First-principles data

HfZr3O8 in I-42m, no. 121 by DFT-r2SCAN => shear modulus (Hill average) 69.60 GPa, Young's modulus (Hill average) 186.5 GPa, highest zone-centre vibration of the computed cell 712.7 cm⁻¹, energy of mixing from HfO2 and ZrO2 in the P42/nmc structure 0.805 meV/atom, Poisson's ratio (Hill average) 0.339, longitudinal speed of sound in a polycrystal 6.326 km/s
TiNiSi in P4/nmm, no. 129 by MACE-MPA-0 (machine-learned potential) => shear modulus (Hill average) 73.47 GPa, Young's modulus (Hill average) 191.3 GPa, elastic constant C11 204.8 GPa, elastic constant C12 120.2 GPa, elastic constant C13 135.4 GPa, elastic constant C33 280.1 GPa
TaNi2In in Fm-3m by MACE-MPA-0 (machine-learned potential) => shear modulus (Hill average) 56.46 GPa, Young's modulus (Hill average) 152.8 GPa, elastic constant C11 206.9 GPa, elastic constant C12 156.9 GPa, elastic constant C44 96.46 GPa, Poisson's ratio (Hill average) 0.353
LaTiIr2Ga in I-4m2, no. 119 by PET-MAD-S 1.6 (machine-learned potential) => shear modulus (Hill average) 26.24 GPa, Young's modulus (Hill average) 73.66 GPa, elastic constant C11 149.5 GPa, elastic constant C12 106.2 GPa, elastic constant C13 115.9 GPa, elastic constant C33 180.9 GPa
Sc6In2GaS3 in C2/m, no. 12 by MACE-MPA-0 (machine-learned potential) => shear modulus (Hill average) 42.02 GPa, Young's modulus (Hill average) 106.8 GPa, highest zone-centre vibration of the computed cell 327.7 cm⁻¹, energy of mixing from Sc2InS and Sc2GaS in the R-3m structure 18.81 meV/atom, Poisson's ratio (Hill average) 0.271, longitudinal speed of sound in a polycrystal 5.461 km/s
Ba4Hf3SnO12 in P4/mmm, no. 123 by MACE-MPA-0 (machine-learned potential) => shear modulus (Hill average) 92.90 GPa, Young's modulus (Hill average) 231.4 GPa, Poisson's ratio (Hill average) 0.246, longitudinal speed of sound in a polycrystal 5.936 km/s, transverse speed of sound in a polycrystal 3.447 km/s, elastic Debye temperature 463.6 K
Mg2Bi3As in C2, no. 5 by DFT-PBEsol => shear modulus (Hill average) 9.59 GPa, Young's modulus (Hill average) 25.43 GPa, Poisson's ratio (Hill average) 0.325, longitudinal speed of sound in a polycrystal 2.293 km/s, transverse speed of sound in a polycrystal 1.167 km/s, elastic Debye temperature 126.0 K
HgZn3Se2Te2 in Cm, no. 8 by PET-OMAD-S (machine-learned potential) => shear modulus (Hill average) 20.26 GPa, Young's modulus (Hill average) 53.74 GPa, Poisson's ratio (Hill average) 0.326, longitudinal speed of sound in a polycrystal 3.529 km/s, transverse speed of sound in a polycrystal 1.793 km/s, elastic Debye temperature 200.2 K
MnPt2Ni9 in P-3m1 by PET-OMat-S (machine-learned potential) => shear modulus (Hill average) 88.05 GPa, Young's modulus (Hill average) 229.6 GPa, highest zone-centre vibration of the computed cell 272.1 cm⁻¹, energy of mixing from MnNi3 and PtNi3 in the Pm-3m structure 3.172 meV/atom, Poisson's ratio (Hill average) 0.304, longitudinal speed of sound in a polycrystal 5.246 km/s
Ti2TaWN2 in P4mm, no. 99 by PET-MAD-S 1.6 (machine-learned potential) => shear modulus (Hill average) 81.98 GPa, Young's modulus (Hill average) 215.1 GPa, elastic constant C11 347.3 GPa, elastic constant C12 203.2 GPa, elastic constant C13 166.4 GPa, elastic constant C33 166.7 GPa
CaMgPtGe2 in I-4m2 by PET-OMat-S (machine-learned potential) => shear modulus (Hill average) 35.32 GPa, Young's modulus (Hill average) 91.37 GPa, elastic constant C11 108.3 GPa, elastic constant C12 43.86 GPa, elastic constant C13 56.82 GPa, elastic constant C33 142.4 GPa
BaSrLa4Zn2O10 in I422, no. 97 by SevenNet-l3i5 (machine-learned potential) => shear modulus (Hill average) 51.11 GPa, Young's modulus (Hill average) 131.6 GPa, highest zone-centre vibration of the computed cell 606.5 cm⁻¹, energy of mixing from BaLa2ZnO5 and SrLa2ZnO5 in the I4/mcm structure 0.201 meV/atom, Poisson's ratio (Hill average) 0.287, longitudinal speed of sound in a polycrystal 5.171 km/s
Sr2Fe2MnCoSi4 in C222, no. 21 by SevenNet-0 (machine-learned potential) => shear modulus (Hill average) 32.61 GPa, Young's modulus (Hill average) 82.45 GPa, highest zone-centre vibration of the computed cell 384.5 cm⁻¹, energy of mixing from SrFeCoSi2 and SrFeMnSi2 in the I-4m2 structure 1.849 meV/atom, Poisson's ratio (Hill average) 0.264, longitudinal speed of sound in a polycrystal 4.532 km/s
Zr2NiAu in P4mm by SevenNet-0 (machine-learned potential) => shear modulus (Hill average) 17.78 GPa, Young's modulus (Hill average) 51.24 GPa, elastic constant C11 177.5 GPa, elastic constant C12 149.8 GPa, elastic constant C13 122.7 GPa, elastic constant C33 161.2 GPa
Ga2PSb in C2/m, no. 12 by PET-OMAD-S (machine-learned potential) (remark: doubtful) => shear modulus (Hill average) 23.43 GPa, Young's modulus (Hill average) 63.25 GPa, Poisson's ratio (Hill average) 0.350, longitudinal speed of sound in a polycrystal 4.065 km/s, transverse speed of sound in a polycrystal 1.954 km/s, elastic Debye temperature 241.9 K
Ba2ZrGeO6 in Fm-3m, no. 225 by PET-OMAD-S (machine-learned potential) => shear modulus (Hill average) 97.84 GPa, Young's modulus (Hill average) 244.4 GPa, Poisson's ratio (Hill average) 0.249, longitudinal speed of sound in a polycrystal 6.571 km/s, transverse speed of sound in a polycrystal 3.799 km/s, elastic Debye temperature 532.7 K